Calculated properties

α-cristobalite SiO2(101) with 2.4 OSiMe3 and 2.4 OH per nm², O atom (in a molecule with no bond to the surface; bonded to C; accepting 2 H bonds from O) of intact adsorbed acetylacetone (enol), coverage 0.61 per nm²; r²SCAN ΔSCF on r²SCAN+rVV10 geometries (remark: its lab check passed, but had no case like this; one of several forms of this termination; at best metastable, as a reacted form is lower); core-level O 1s binding energy (from the vacuum level of the adsorbate-free surface, calibrated to one measured line): 536.92 eV; core-level O 1s binding-energy shift (relative to the substrate's own line): -0.35 eV; initial-state part of the O 1s shift (relative to the substrate's own line): 0.32 eV; final-state (screening) part of the O 1s shift (relative to the substrate's own line): -0.67 eV
clean (0001)-oriented α-Al2O3 surface, surface O atom (bonded to 2 Al, and to Si of the adsorbate; 0.2 Å above the adsorbate-free surface's top heavy atom) beside reacted SiH3(NiPr2) (split into C6H16NSi (on Al and O) and H (on Al)), adsorbed at a surface density of 0.73 × 10¹⁴ per cm²; PBEsol ΔSCF on r²SCAN+rVV10 geometries (remark: its lab check passed, but had no case like this; other products may be lower); core-level O 1s binding energy (from the vacuum level of the adsorbate-free surface, calibrated to one measured line): 537.31 eV; core-level O 1s binding-energy shift (relative to the substrate's own line): 1.84 eV
hydroxylated monoclinic HfO2(-111) surface (2.3 terminal OH/nm², 2.3 bridging OH/nm²), surface O atom (bonded to 3 Hf, and to Hf of the adsorbate; 1.2 Å below the adsorbate-free surface's top heavy atom) beside the adsorbed product of the step O-Hf(NMe2)3* + O3 → O-Hf(NMe2)2(NMeCH2-OOOH)* (earlier: Hf(NMe2)4 binds at O-H and loses NMe2 as HNMe2), adsorbed at a surface density of 0.76 × 10¹⁴ per cm²; HSE06 ΔSCF on r²SCAN+rVV10 geometries (remark: its lab check passed, but had no case like this; the product may have lower forms); core-level O 1s binding energy (from the vacuum level of the adsorbate-free surface, calibrated to one measured line): 535.03 eV; core-level O 1s binding-energy shift (relative to the substrate's own line): -0.16 eV